DFT results

Task: estimate the rev-vdW-DF2 result for a parallel vdW bilayer with the lower WSe₂ layer on AbA sites and the upper MoSe₂ layer on BcB sites (stacking order: bottom → top, anions: uppercase, in-plane lattices: strained to match) (remark: not checked against measurements; sensitive to the choice of valence shells).
Answer: spacing of the atomic planes bounding the van der Waals gap 3.167 Å

Task: estimate the LDA result for an antiparallel bilayer of HfSe2 on GaSe in AbbA BaC stacking (sites lettered from the bottom, anions in capitals, strained to a common lattice) (remark: not checked against measurements).
Answer: spacing of the atomic planes bounding the van der Waals gap 3.099 Å, Δφ (electrostatic potential in vacuum, above minus below) -22.0 mV, interlayer shear phonon frequency with the layers treated as rigid 10.3 cm-1 and layer-breathing mode (LBM) frequency for rigid layers 26.7 cm-1

Q: What does rev-vdW-DF2 give for an anti-aligned MgCl₂-on-H-MoTe₂ bilayer in the AbA BaC registry (stacking order: bottom → top, anions: uppercase, in-plane lattices: strained to match) (remark: not checked against measurements; sensitive to the choice of valence shells)?
A: The spacing of the atomic planes bounding the van der Waals gap is 3.416 Å.

Task: estimate the LDA result for a two-quintuple-layer α-In₂Se₃ slab with stacking sequence AcBbA-BcCaB and both tetrahedral sides adjoining the van der Waals gap (biaxial strain of +1%, stacking sequence read from the bottom up, capital letters denote anions) (remark: not checked against measurements; a layer's own planes slip at some shifts, so it may keep its form only by symmetry).
Answer: spacing of the atomic planes bounding the van der Waals gap 2.866 Å, Δφ (electrostatic potential in vacuum, above minus below) -7.7 mV, interlayer shear phonon frequency with the layers treated as rigid 13.5 cm-1, layer-breathing mode (LBM) frequency for rigid layers 22.7 cm-1 and atom-averaged electrostatic potential of the upper layer minus that of the lower layer -9.8 mV

Task: estimate the optB86b-vdW result for an AbC AbC-stacked parallel SnS₂-on-ZrS₂ heterobilayer (stacking order: bottom → top, anions: uppercase, in-plane lattices: strained to match) (remark: not checked against measurements; sensitive to the choice of valence shells).
Answer: spacing of the atomic planes bounding the van der Waals gap 2.922 Å

Task: estimate the r2SCAN+rVV10 result for 1L MoSSe (S-Mo-Se, S side down) on 1L WSe₂ in the AbA BcB configuration (stacking order: bottom → top, anions: uppercase, in-plane lattices: strained to match) (remark: not checked against measurements).
Answer: spacing of the atomic planes bounding the van der Waals gap 3.147 Å, Δφ (electrostatic potential in vacuum, above minus below) 555.3 mV, interlayer shear phonon frequency with the layers treated as rigid 17.5 cm-1, layer-breathing mode (LBM) frequency for rigid layers 28.8 cm-1 and electron transfer from the bottom layer to the top layer 5.57 ×10¹² cm⁻²

Q: What does r2SCAN+rVV10 give for the H-MoSTe/MoSe₂ heterobilayer with AbA BaB stacking (top layer Te-Mo-S from the bottom up) (stacking order: bottom → top, anions: uppercase, in-plane lattices: strained to match) (remark: not checked against measurements)?
A: The spacing of the atomic planes bounding the van der Waals gap is 3.426 Å, the Δφ (electrostatic potential in vacuum, above minus below) is -1399.6 mV, the interlayer shear phonon frequency with the layers treated as rigid is 18.1 cm-1, the layer-breathing mode (LBM) frequency for rigid layers is 29.3 cm-1 and the electron transfer from the bottom layer to the top layer is -4.51 ×10¹² cm⁻².

Q: What does rev-vdW-DF2 give for bilayer PtSe₂ (antiparallel, AbC AcB stacking) (8 GPa out-of-plane compression, bottom-to-top site notation, anions capitalized) (remark: not checked against measurements; sensitive to the choice of valence shells)?
A: The spacing of the atomic planes bounding the van der Waals gap is 2.306 Å.

Q: What does rev-vdW-DF2 give for a parallel heterobilayer of ZrS₂ on GaSe with AbbA BcA stacking (stacking order: bottom → top, anions: uppercase, in-plane lattices: strained to match) (remark: not checked against measurements; sensitive to the choice of valence shells)?
A: The spacing of the atomic planes bounding the van der Waals gap is 3.072 Å.

Q: What does optB86b-vdW give for bilayer InSe (parallel, AbbA BccB stacking) (4 GPa out-of-plane compression, bottom-to-top site notation, anions capitalized) (remark: not checked against measurements; sensitive to the choice of valence shells)?
A: The spacing of the atomic planes bounding the van der Waals gap is 2.560 Å.

Q: What does r2SCAN+rVV10 give for a parallel bilayer of WSe2 in AbA BcB stacking (under a vertical pressure of 2 GPa, sites lettered from the bottom, anions in capitals) (remark: not checked against measurements)?
A: The spacing of the atomic planes bounding the van der Waals gap is 3.062 Å, the Δφ (electrostatic potential in vacuum, above minus below) is -73.4 mV, the interlayer shear phonon frequency with the layers treated as rigid is 18.4 cm-1, the layer-breathing mode (LBM) frequency for rigid layers is 33.3 cm-1, the energy splitting of the two highest occupied bands at K is 86 meV and the atom-averaged electrostatic potential of the upper layer minus that of the lower layer is -71.2 mV.

Q: What does rev-vdW-DF2 give for the SeMoS/SMoSe bilayer of Janus MoSSe in the AbA BcB configuration (bottom-up stacking notation, uppercase anions) (remark: not checked against measurements; sensitive to the choice of valence shells)?
A: The spacing of the atomic planes bounding the van der Waals gap is 2.976 Å.

Task: estimate the optB86b-vdW result for bilayer HfS₂ (antiparallel, AbC AcB stacking) (8 GPa out-of-plane compression, bottom-to-top site notation, anions capitalized) (remark: not checked against measurements; sensitive to the choice of valence shells).
Answer: spacing of the atomic planes bounding the van der Waals gap 2.491 Å

Q: What does optB86b-vdW give for 3R-type bilayer BN with stacking sequence Ab-Bc (2 GPa out-of-plane compression, bottom-to-top site notation, anions capitalized) (remark: not checked against measurements; sensitive to the choice of valence shells)?
A: The spacing of the atomic planes bounding the van der Waals gap is 3.119 Å.

Task: estimate the rev-vdW-DF2 result for a parallel bilayer of PtSe2 on HfS2 in AbC AbC stacking (sites lettered from the bottom, anions in capitals, strained to a common lattice) (remark: not checked against measurements; sensitive to the choice of valence shells).
Answer: spacing of the atomic planes bounding the van der Waals gap 2.945 Å

Q: What does rev-vdW-DF2 give for an antiparallel bilayer of MoSi2N4 in AbBcBbA BaAcAaB stacking (bottom-up stacking notation, uppercase anions) (remark: not checked against measurements; sensitive to the choice of valence shells)?
A: The spacing of the atomic planes bounding the van der Waals gap is 2.895 Å.

Task: estimate the optB86b-vdW result for an antiparallel bilayer of WSi2N4 on MoSi2N4 in AbBcBbA BaAcAaB stacking (sites lettered from the bottom, anions in capitals, strained to a common lattice) (remark: not checked against measurements; sensitive to the choice of valence shells).
Answer: spacing of the atomic planes bounding the van der Waals gap 2.886 Å

Task: estimate the LDA result for a bilayer of WSSe (Se-W-S from the bottom) on WSe2 in AbA BcB stacking (sites lettered from the bottom, anions in capitals, strained to a common lattice) (remark: not checked against measurements).
Answer: spacing of the atomic planes bounding the van der Waals gap 3.109 Å, Δφ (electrostatic potential in vacuum, above minus below) -746.4 mV, interlayer shear phonon frequency with the layers treated as rigid 16.6 cm-1 and layer-breathing mode (LBM) frequency for rigid layers 25.9 cm-1

Q: What does rev-vdW-DF2 give for a bilayer of α-In2Se3-type In2S3 (fourfold side down) on α-In2Se3-type In2S3 (fourfold side up) in AcBbA BaAcB stacking (sites lettered from the bottom, anions in capitals) (remark: not checked against measurements; a layer's own planes slip at some shifts, so it may keep its form only by symmetry; sensitive to the choice of valence shells)?
A: The spacing of the atomic planes bounding the van der Waals gap is 3.004 Å.

Task: estimate the r2SCAN+rVV10 result for a parallel bilayer of boron phosphide on MoS2 in AbA Bc stacking (stacking order: bottom → top, anions: uppercase, in-plane lattices: strained to match) (remark: not checked against measurements).
Answer: spacing of the atomic planes bounding the van der Waals gap 3.368 Å, Δφ (electrostatic potential in vacuum, above minus below) 197.4 mV, interlayer shear phonon frequency with the layers treated as rigid 28.5 cm-1, layer-breathing mode (LBM) frequency for rigid layers 57.5 cm-1 and electron transfer from the bottom layer to the top layer -8.13 ×10¹² cm⁻²

Q: What does r2SCAN+rVV10 give for an antiparallel bilayer of MoS2 in AbA CbC stacking (bottom-up stacking notation, uppercase anions)?
A: The spacing of the atomic planes bounding the van der Waals gap is 3.174 Å, the interlayer shear phonon frequency with the layers treated as rigid is 16.6 cm-1 and the layer-breathing mode (LBM) frequency for rigid layers is 33.6 cm-1.

Task: estimate the rev-vdW-DF2 result for a bilayer of α-In2Se3-type Ga2S3 (fourfold side up) on α-In2Se3-type Ga2S3 (fourfold side down) in AbBcA BcAaB stacking (sites lettered from the bottom, anions in capitals) (remark: not checked against measurements; sensitive to the choice of valence shells).
Answer: spacing of the atomic planes bounding the van der Waals gap 3.023 Å

Task: estimate the LDA result for an antiparallel bilayer of WS2 on MoS2 in AbA BaB stacking (sites lettered from the bottom, anions in capitals, strained to a common lattice) (remark: not checked against measurements).
Answer: spacing of the atomic planes bounding the van der Waals gap 2.934 Å, Δφ (electrostatic potential in vacuum, above minus below) 40.7 mV, interlayer shear phonon frequency with the layers treated as rigid 22.8 cm-1 and layer-breathing mode (LBM) frequency for rigid layers 36.3 cm-1

Q: What does LDA give for 3R-stacked bilayer WS₂ (AbA BcB) (biaxial strain of +1%, stacking sequence read from the bottom up, capital letters denote anions) (remark: not checked against measurements)?
A: The spacing of the atomic planes bounding the van der Waals gap is 2.917 Å, the Δφ (electrostatic potential in vacuum, above minus below) is -85.1 mV, the interlayer shear phonon frequency with the layers treated as rigid is 19.9 cm-1, the layer-breathing mode (LBM) frequency for rigid layers is 30.1 cm-1, the energy splitting of the two highest occupied bands at K is 97 meV and the atom-averaged electrostatic potential of the upper layer minus that of the lower layer is -84.0 mV.

Task: estimate the LDA result for a bilayer of WSSe (Se-W-S from the bottom) on MoSSe (Se-Mo-S from the bottom) in AbA BaB stacking (sites lettered from the bottom, anions in capitals, strained to a common lattice) (remark: not checked against measurements).
Answer: spacing of the atomic planes bounding the van der Waals gap 2.985 Å, Δφ (electrostatic potential in vacuum, above minus below) -1263.7 mV, interlayer shear phonon frequency with the layers treated as rigid 20.8 cm-1 and layer-breathing mode (LBM) frequency for rigid layers 33.0 cm-1